Computed values

r2SCAN meta-GGA gives B3 La1 O6 (P2<sub>1</sub>/c, #14) (temperature: 300) a c-axis lattice thermal conductivity at 300 K from the Boltzmann transport equation with r2SCAN of 5.76 W/(m K).

r2SCAN meta-GGA gives N3 O1 Sc4 (Pm-3m, #221) a r2SCAN square-wire resistivity ρ (w = 8 nm, T = 300 K) of 29.3 μΩ-cm and a density × phonon-limited electrical resistivity at 300 K of 53.2 μΩ cm g/cm³.